Simulation summary

When the reaction O-In(NMe2)2* + NH3 → O-In(NH2)(NMe2)* + HNMe2 (co-reactant's ligand exchange; following O-H* + In(NMe2)3 → O-In(NMe2)2* + HNMe2; the grafted In is bonded to one O and one OH of the surface) on α-cristobalite SiO₂(101) surface with 4.9 single silanol groups/nm² (periodic cell with a 1.63 nm² cross section) is calculated with RPBE//r²SCAN+rVV10 (remark: not checked against measurements; the starting surface has a lower form), the adsorption energy before reaction (negative if bound) is -0.36 eV, the reaction energy (from the separated reactants to the separated products) is 0.28 eV, the reaction energy (from the separated reactants to the separated products, at the best site found) is -0.29 eV, the reaction energy (from the separated reactants to the adsorbed products, before desorption) is -0.47 eV and the desorption energy of the gaseous product is 0.75 eV.

We ran HSE06-D3(BJ)//r²SCAN+rVV10 with a ωB97M-V cluster correction on the reaction N-SiHCl2* + H → N-SiCl2* + H2 (hydrogen abstraction by a radical; following N-H* + SiHCl3 → N-SiHCl2* + HCl; the grafted Si is bonded to one NH of the surface) on β-Si₃N₄(0001) (NH₂: 6.0/nm², NH: 6.0/nm²) (periodic cell with a 1.50 nm² cross section) (remark: not checked against measurements; no other adsorption site was searched) and found that its adsorption energy before reaction (negative if bound) is 0.02 eV.

We ran r²SCAN+rVV10 on the reaction GeH3SiH3(g) + H* → GeH3* + SiH4(g) (exchange with a surface group; the molecule's Ge atom gives one of its own H atoms to the leaving group, and takes the surface's) at a surface Si atom on hydrogen-terminated Si(111) surface (periodic cell with a 1.15 nm² cross section) (remark: not checked against measurements) and found that its adsorption energy before reaction (negative if bound) is -0.21 eV, its reaction energy (from the separated reactants to the separated products) is -0.30 eV, its reaction energy (from the separated reactants to the adsorbed products, before desorption) is -0.46 eV and its desorption energy of the gaseous product is 0.15 eV.

When the reaction SiCl4 → SiCl3* + Cl* (dissociative adsorption) on bare Ge(100), with buckled dimers (p(2×2)) (1.28 nm² cell) is calculated with HSE06-D3(BJ)//r²SCAN+rVV10 (remark: not checked against measurements), the adsorption energy before reaction (negative if bound) is -0.63 eV, the reaction energy (from the separated reactants to the product) is -1.77 eV and the reaction energy (from the separated reactants to the product, at the best site found) is -2.00 eV.